- ScCuGa2 (P4/mmm), substitutional Zr impurity at the Sc site, on 1 of 8 sublattice sites: HSE mean density of states in a window of roughly ±0.4 eV centred on E_F 0.389 states/eV per atom
- TiTaNiAl5 (P4/mmm): r²SCAN mean density of states in a window of roughly ±0.4 eV centred on E_F 0.623 states/eV per atom, spin polarization around the Fermi energy 6.41 %, maximum spin magnetic moment on a single atom 0.595 μB
- Co3Cu3Al8 (P-1), neutral Co vacancy (13-fold site), 28-atom cell: r²SCAN (remark: doubtful: the average over energy may be far from the value at the Fermi level itself, and can even change the other way) mean density of states in a window of roughly ±0.4 eV centred on E_F 0.350 states/eV per atom
- Hf3VC4 (Pm-3m), substitutional Y impurity at the Hf site, on 1 of 12 sublattice sites: BEEF-vdW mean density of states in a window of roughly ±0.4 eV centred on E_F 0.349 states/eV per atom
- Sr2Rh4BiSb3 (C222), neutral Sb vacancy (5-fold site), 30-atom cell: r2SCAN+SOC mean density of states in a window of roughly ±0.4 eV centred on E_F 0.572 states/eV per atom
- YZr3Cu2 (P4mm): BLYP mean density of states in a window of roughly ±0.4 eV centred on E_F 0.874 states/eV per atom
- TaIr2Ga (P4/mmm), neutral Ta vacancy, supercell size: 32 atoms: HSE mean density of states in a window of roughly ±0.4 eV centred on E_F 0.319 states/eV per atom
- BaNi2Cu3 (Cmcm), neutral O interstitial, supercell size: 24 atoms: BEEF-vdW mean density of states in a window of roughly ±0.4 eV centred on E_F 0.701 states/eV per atom